First-principles data

## Sc9Al3O2 (space group P-3m1), Zn substituting for Al (site 1 of 2), 1 in 6
vdW-DF3-opt2 results
density of electronic states g(E) within roughly 0.4 eV on either side of the Fermi level: 0.851 states/eV per atom

## tetragonal Fe2AgAl3(110) surface (space group #123), 8.1 Å slab
r2SCAN meta-GGA results
remark: doubtful
spin polarisation of the electronic states near the Fermi level: -28.12 %

## rhombohedral ScNiPt3Au (space group #160)
MACE-MPA-0 (machine-learned potential) results
bulk elastic modulus: 165 GPa

## TlSe-type In0.5Ga0.5Te (space group #140), substitutional Pd on the In site (Pd_In), 12.5% Pd doping
r2SCAN meta-GGA results
lattice parameter a: 8.396 Å
c-axis length: 6.765 Å
⟨d⟩ from the doped site to its 10 NNs: 3.366 Å
atomic volume change ΔΩ/Ω0: -3.616 %

## CaAlSiH (space group P3m1), (11-20) surface, 6.2 Å film
r²SCAN+rVV10 results
E_surf: 1.18 J/m2

## Ta2Pd (space group Fmmm), (100) surface, 12.7 Å film
HSE12 results
calculated band-gap energy: 0.00 eV

## orthorhombic SrAuIn(100) surface (space group #62), 11.5 Å slab
DFT (PBEsol) results
density of electronic states g(E) within roughly 0.2 eV on either side of the Fermi level: 0.608 states/eV per atom

## Ru3GaAl2 (space group Cmmm)
r2SCAN meta-GGA results
mean atomic volume: 13.3 Å^3/atom

## monoclinic In3Al6B2C (space group #12)
r2SCAN meta-GGA results
ΔHf: 0.08 eV per atom

## MgAuF5 (space group P-1), neutral F vacancy (site 2 of 3), 28-atom cell, from the pure elements
DFT (PBEsol) results
energy of formation: 3.06 eV

## monoclinic Ti3Nb3Ta2C6 (space group #6)
PET-OMAD-S (machine-learned potential) results
S-wave velocity of the polycrystalline material: 3.850 km s⁻¹
θD from elastic constants: 559.1 K

## orthorhombic K2ZnO2 (space group #72), neutral interstitial Li atom (Li_i), cell size N_atoms = 30
AM05 results
calculated widest DOS gap near the Fermi level EF: 1.993 eV
calculated energy gap between occupied and unoccupied states: 0.000 eV